Calculated properties

At the r2SCAN level, TiVI6 (P-31m, trigonal) shows a volume of 38.5 A^3/atom. According to r2SCAN+rVV10, a neutral Te-site vacancy (V_Te) in Tb2PbTe (I4_1/amd, tetragonal) (Te-rich limit) has an E_form of 4.62 eV. According to DD-r2SCANH with spin-orbit coupling, Sr3Ga3N5 (P-1, triclinic) has a calculated band-gap energy of 3.02 eV. At the the study of doping limits (r2SCAN, against HSE06's band edges) level, SrAl4O7 (strontium dialuminate) (C2/c, monoclinic) shows an upper limit of the Fermi level under n-type doping, measured down from the CBM of -0.48 eV and a p-type doping limit relative to the valence band maximum of 0.42 eV. At the r2SCAN+rVV10 level, a dolomite-type SrSn(BO3)2(10-14) slab (remark: about 0.9 eV more on a face of like energy) shows an EA (semi-local DFT) of 2.38 eV and a depth of the valence band maximum below the vacuum level in semilocal DFT of 7.02 eV. According to r2SCAN, Y5W2O12 (C2/m) has a density of 6.64 g cm⁻³, a decomposition energy ΔEd (compound minus competing phases) of 15 meV/atom and an E_coh of 7.09 eV atom⁻¹. According to r2SCAN, Sr24Hf5TiO36 (P-3, trigonal) has a density of 5.87 g cm⁻³, a decomposition energy ΔEd (compound minus competing phases) of 66 meV/atom and an E_coh of 5.96 eV atom⁻¹. At the r2SCAN level, Y2AuTe (Cmcm) shows a formation energy of the most stable exchange antisite pair of 1.09 eV.